Calculated properties

1. HfTiSi2S8 in I-4m2: PET-OMat-S (machine-learned potential) (remark: doubtful: the cell and its end members may not have kept one structure) excess enthalpy over a mechanical mixture of I41/amd HfSiS4 and I41/amd TiSiS4 4.820 meV/atom